| Formula | Symmetry | System | Theory | Result |
|---|---|---|---|---|
| La2Pt2Pd4B | I4/mmm | - | PET-MAD-S 1.6 (machine-learned potential) | K_0 130 GPa |
| C4H7I2NS2 | Cc | at 10 gigapascals | HSE06+D3(BJ) | calculated minimum direct band gap 3.111 eV; harmonic mean of the directional hole effective masses 1.454 m0 |
| Ni2ZnSn4 | R-3m | - | OFR2 | density of states within about 0.2 eV of the Fermi energy 0.387 states/eV per atom |
| Ba5Bi2OTe | P4/mmm | - | GGA-PBEsol | average volume per atom 37.9 Å³ per atom |